When AlGaCu₂S₄ (I-4, #82) is calculated with the study of doping limits (r2SCAN+rVV10, against HSE06's band edges), the upper limit of the Fermi level under n-type doping, measured down from the CBM is 1.09 eV, the p-type doping limit above the VBM is -0.28 eV and the min(n-type doping limit below CBM, p-type doping limit above VBM) is -0.28 eV.